BaSrSi2O6 (space group P21) by HSE06 → calculated band gap 6.28 eV
Al2IrO6 (space group P-31m) by r2SCAN → calculated band gap 0.00 eV
calcium wolframate (space group F-43m) by HSE06 → calculated band gap 6.41 eV
AlSi2P5 (space group Cc) by HSE06 → calculated band gap 0.00 eV